RPBE at r²SCAN's lattice predicts that Be on Ga's site next to Ca on Ga's site in β-Ga2O3 (space group C2/m) (charge -1, at a 4-fold site of Ga and a 6-fold site of Ga, C1 symmetry) has a mean distance from Be to 4 O neighbours (for the defect's Be) of 1.653 Å.